Calculated properties

SCAN run on Ru2Ni3PtAl6 [Cm] (remark: doubtful: it includes the strain energy of another functional's geometry) finished: energy of mixing ΔE_mix (reference states: RuNi2Al3 and RuPt2Al3, both in space group Cmmm) = -3.734 meV atom⁻¹
WC run on Ru2NiPt3Al6 [Cm] (remark: doubtful: it includes the strain energy of another functional's geometry) finished: energy of mixing ΔE_mix (reference states: RuNi2Al3 and RuPt2Al3, both in space group Cmmm) = 6.331 meV atom⁻¹